{"compound": "Hf6MoSi", "space_group": "Pm-3", "method": "r²SCAN+rVV10", "remark": "doubtful: it includes the strain energy of another functional's geometry", "E_form [eV atom⁻¹]": -0.03}
{"compound": "KRhS2", "space_group": "R3m, #160", "method": "HSE06", "E_form [eV atom⁻¹]": -0.97}
{"compound": "ZrTi5Ga2O2", "space_group": "Amm2", "method": "vdW-DF-cx", "remark": "doubtful: it includes the strain energy of another functional's geometry", "E_form [eV atom⁻¹]": -1.46}
{"compound": "ordered Ti2In0.5Ga0.5", "space_group": "C2/m, #12", "method": "TM", "remark": "doubtful: it includes the strain energy of another functional's geometry", "E_form [eV atom⁻¹]": -0.31}
{"compound": "Fe2PtPdNi4", "space_group": "P4/mmm, #123", "method": "SevenNet-0 (machine-learned potential)", "E_form [eV atom⁻¹]": -0.02}
{"compound": "NiAlF6", "space_group": "R-3, #148", "method": "PBEsol", "remark": "doubtful", "E_form [eV atom⁻¹]": -2.49}
{"compound": "Sn5SiC4", "space_group": "R3m", "method": "MS-PBEl", "remark": "doubtful: it includes the strain energy of another functional's geometry", "E_form [eV atom⁻¹]": 0.67}
{"compound": "Li2CdSiS2Se2", "space_group": "Pc", "method": "PBEsol", "E_form [eV atom⁻¹]": -0.89}
{"compound": "GeSiO3", "space_group": "Pm-3m, #221", "method": "TM", "E_form [eV atom⁻¹]": -1.87}
{"compound": "Na2YBiTe4", "space_group": "P2/m, #10", "method": "vdW-DF-C09", "remark": "doubtful: it includes the strain energy of another functional's geometry", "E_form [eV atom⁻¹]": -0.97}
{"compound": "La2Cu4P3", "space_group": "I-4m2, #119", "method": "r²SCAN", "E_form [eV atom⁻¹]": -0.76}
{"compound": "PtAu4Mg4", "space_group": "I4/mmm", "method": "r²SCAN", "E_form [eV atom⁻¹]": -0.55}